DFT results

Calculations on YScGa6N8 (C2/m) with PBE0+D3(BJ) yield a computed min. direct gap of 1.941 eV.
With PBEsol, we obtain for FeNi4Pt3 (I4/mmm) a cell volume per atom of 12.5 A^3/atom.
With rVV10, we obtain for S2Se2SnTi (P3m1) a lattice parameter a of 3.687 Å, a length of lattice vector c of 11.90 Å, a density ρ of 4.606 g/cc, an average nearest-neighbor distance of 2.587 Å, a distance from titanium to the closest atom in its first coordination shell of 2.471 Å and a longest Ti bond length in the first coordination shell of 2.641 Å.
Calculations on BiO2Y2 (I4/mmm) with LDA (remark: doubtful) yield a N(E) within ~0.2 eV of E_F of 0.119 states/eV per atom.
With PBE, we obtain for RuIr (Pm-3m) (remark: doubtful) a magnetic moment per atom of 0.58 μB per atom.
With PBE+D3(BJ), we obtain for Hf3S5Se (P3m1) a density ρ of 6.506 g/cc, an average nearest-neighbor distance of 2.550 Å, a lattice parameter a of 3.618 Å, a length of lattice vector c of 17.44 Å and an average distance from the Hf site to its 6 nearest neighbors of 2.558 Å.
Calculations on MnFe2 (C2/m) with MACE-MPA-0 (machine-learned potential) yield a cell volume per atom of 10.7 A^3/atom.
With PBEsol, we obtain for HgPt3 (Pm-3m) a lowest zone-centre optic mode frequency (negative when imaginary) of 101.1 cm^-1.
Calculations on BiNbO6Sr2 (Amm2) with MACE-MPA-0 (machine-learned potential) yield an enthalpy of formation of -2.53 eV per atom.
Calculations on Ba2O7Ta2 (Fd-3m) with PBEsol (remark: doubtful: it includes the strain energy of another functional's geometry) yield an enthalpy of formation of -2.91 eV per atom.
Calculations on GaN2Sc (P3m1) with PBEsol yield a density ρ of 4.645 g/cc, an average nearest-neighbor distance of 1.991 Å, a lattice parameter a of 3.341 Å, a length of lattice vector c of 15.83 Å and an average distance from the Sc site to its 4 nearest neighbors of 2.056 Å.
With HSE06@PBE, we obtain for O5SnW (Pm) (uniaxial strain ε = +2.4% along [001]) a computed band gap E_g of 2.03 eV.